Simulation summary

compound; symmetry; functional; result
SmAu2Al2; P4/nmm; DFT (r2SCAN); "N_5d(E_F) of Sm in states/(eV·Sm atom) 0.91; N_5d(E_F) of Au in states/(eV·Au atom) 0.095; N_3p(E_F) of Al in states/(eV·Al atom) 0.38"
ordered Mg₂.₅Zn₀.₅In; P6₃/mmc, No. 194; DFT (r2SCAN); "N_3d(E_F) of Zn in states/(eV·Zn atom) 0.010; N_5s(E_F) of In in states/(eV·In atom) 0.037; N_5p(E_F) of In in states/(eV·In atom) 0.45"
Ca₄Cu₅Sn₃ intermetallic; Cm, No. 8; DFT (r2SCAN); "N_3d(E_F) of Ca in states/(eV·Ca atom) 0.30; N_3d(E_F) of Cu in states/(eV·Cu atom) 0.052; N_5s(E_F) of Sn in states/(eV·Sn atom) 0.017; N_5p(E_F) of Sn in states/(eV·Sn atom) 0.29"
CaYZnIn; F-43m; DFT (r2SCAN); "N_3d(E_F) of Ca in states/(eV·Ca atom) 0.44; N_4d(E_F) of Y in states/(eV·Y atom) 0.65; N_3d(E_F) of Zn in states/(eV·Zn atom) 0.005; N_5s(E_F) of In in states/(eV·In atom) 0.020; N_5p(E_F) of In in states/(eV·In atom) 0.18"